DFT results

hexagonal Tl3BO3 (P6_3/m), B-site Zn, 1 of 4 replaced / MACE-MPA-0 (machine-learned potential) / substitution energy E_sub 3.81 eV
BMg2Pt6 (Fm-3m), Ag dopant on a Mg site (Ag_Mg), 1/8 substitution / PET-OMat-S (machine-learned potential) / substitution energy E_sub 2.43 eV
Ba2ZnNAs (P21/m), Al substituting for Zn, 1 in 8 / PBEsol / substitution energy E_sub -0.39 eV
CGa2Ru2Y (P4/mmm), Ag dopant on a Ru site (Ag_Ru), 1/8 substitution / PBEsol / substitution energy E_sub 2.54 eV
NbRuCoAg (Pmmm), Au substituting for Co, 1 in 8 / r2SCAN+rVV10 / substitution energy E_sub -0.10 eV
Ca6Se8Y (I4/mmm), Ta dopant on a Ca site (Ta_Ca), 1/12 substitution / r2SCAN / substitution energy E_sub 2.21 eV
Nb2W2Se7Te (P1), I substituting for Se (site 3 of 7), 1 in 14 / optB88-vdW (remark: doubtful: it includes the strain energy of another functional's geometry) / substitution energy E_sub 0.24 eV
BaPbZn (P63/mmc), Cd dopant on a Zn site (Cd_Zn), 1/8 substitution / PBEsol / substitution energy E_sub -0.13 eV
LiO8 (P-1), K substituting for Li, 1 in 4 / PET-OMat-S (machine-learned potential) (remark: doubtful: it includes the strain energy of another functional's geometry) / substitution energy E_sub -0.51 eV
Al4Pt2RhRu (P4mm), Au dopant on a Ru site (Au_Ru), 1/4 substitution / PBEsol / substitution energy E_sub 1.20 eV
V6IrNi (Pm-3), Ru substituting for Ir, 1 in 4 / PET-OMat-S (machine-learned potential) / substitution energy E_sub 0.93 eV
CInSc3 (R-3m), B dopant on a C site (B_C), 1/7 substitution / PBEsol / substitution energy E_sub 1.71 eV
Al2Ti (I41/amd), Ag dopant on an Al site (Ag_Al) (next to 8 Al and 4 Ti), 1/16 substitution / LDA (remark: doubtful: it includes the strain energy of another functional's geometry) / substitution energy E_sub 0.46 eV
AgMgZn2 (I4/mmm), Ga dopant on a Zn site (Ga_Zn), 1/16 substitution / r2SCAN / substitution energy E_sub 0.11 eV
Co2CuTa (P4/mmm), Zr dopant on a Ta site (Zr_Ta), 1/8 substitution / vdW-DF3-opt1 (remark: doubtful: it includes the strain energy of another functional's geometry) / substitution energy E_sub -0.32 eV
β-O5V2, Ir dopant on a vanadium site (Ir_V) (4-fold site), 1/8 substitution / r2SCAN+rVV10 / substitution energy E_sub 7.19 eV